First-principles data

PET-OMat-S (machine-learned potential) gives 2H-silver aluminate (at 2 GPa) a mean lattice thermal conductivity at 300 K of 38.27 W/(m K), a lattice thermal conductivity across the c axis at 300 K of 40.55 W/(m K), a lattice thermal conductivity along the c axis at 300 K of 33.70 W/(m K) and a mean lattice thermal conductivity at 300 K with a single isotope of each element of 38.80 W/(m K).
SevenNet-l3i5 (machine-learned potential) gives PtAl₅ [#123] a formation energy of -0.3 eV/atom.
PBEsol+SOC gives rock-salt BaSe [Fm-3m] (-1% uniaxial strain along [110]) (remark: doubtful) a mean electron effective mass of 0.38 m_e.
In the lab, BN (cubic, F-43m) at ambient pressure shows a thermal conductivity of 6 W/(cm K), or 600 W/(m K) (300 K). DFT-PBEsol predicts that zincblende boron nitride (at 4 GPa) has a mean lattice thermal conductivity at 300 K of 941.9 W/(m K) and a mean lattice thermal conductivity at 300 K with a single isotope of each element of 1971 W/(m K).